Calculated properties

compound  system  functional  remark  energy with respect to the mean of the two adjacent charge states (positive means this state is never stable) [eV]
amorphous Ga₂O₃  O vacancy holding one H (charge 0; as H on metal; the missing O was bonded to 3 Ga; nearest metals Ga at 1.6 Å, Ga at 1.8 Å, Ga at 2.3 Å, Ga at 3.3 Å and Ga at 3.7 Å)  HSE06 hybrid DFT  not checked against measurements; a learned potential made the glass  0.66